Computed values

Q: What does PET-OMat-S (machine-learned potential) give for HfZrZnN in C2/m?
A: The transverse sound velocity vt of the polycrystalline aggregate is 2.887 km/s and the Debye temperature (elastic) is 379.1 K.